First-principles data

Crystal & Space group & System & Method & Remark & Result \\
\hline
orthorhombic PtPd$_{5}$La$_{2}$ & No. 55 & - & r2SCAN meta-GGA & - & EFG V$_{zz}$ (Pt) -26.0 ×10²¹ V/m²; electric field gradient asymmetry η at the platinum nucleus 0.02 \\
triclinic WSb$_{2}$O$_{6}$ & No. 2 & W-on-Sb antisite defect, 2i site at (0.38, 0.92, 0.33), under the growth conditions most favorable for the defect & r2SCAN with HSE06 band edges & further charges may be stable & defect formation energy E^f for a mid-gap Fermi level -0.07 eV \\
VCo$_{2}$Ga/ZnO(0001) Schottky junction & - & - & r2SCAN meta-GGA & - & interfacial energy γ 0.50 J/m^2 \\
rhombohedral ordered Mg$_{0.25}$Hg$_{0.75}$Br$_{2}$ & No. 166 & - & r2SCAN+rVV10 & - & magnitude of the Hg quadrupole coupling constant 29.5 MHz; highest Hg NQR frequency 14.8 MHz \\
monolayer Bi$_{2}$Se$_{3}$ stacked on monolayer SnSe$_{2}$ & - & - & HSE06 with a spin-orbit shift & - & calculated band gap E$_{g}$ of SnSe$_{2}$ 1.452 eV; calculated band gap E$_{g}$ of Bi$_{2}$Se$_{3}$ 0.792 eV \\
monoclinic Sc$_{4}$AuTeSe$_{2}$ & No. 10 & 197Au Mössbauer spectrum & r2SCAN meta-GGA & - & QS(Au) -3.03 mm/s; EFG V$_{zz}$ (Au) -27.2 ×10²¹ V/m²; electric field gradient asymmetry η at the gold nucleus 0.55 \\
monoclinic Au$_{3}$Cs$_{8}$Br$_{4}$ & No. 12 & - & r2SCAN+rVV10 & - & hull distance 79 meV per atom; cohesive energy per atom 2.73 eV per atom; ΔE$_{f}$ with SOC -1.126 eV per atom \\
V6MnFe & P4/mmm & - & r2SCAN+SOC & - & MAE density 0.0047 MJ/m³; magneto-crystalline anisotropy energy E$_{MCA}$ 0.0004 meV per magnetic atom \\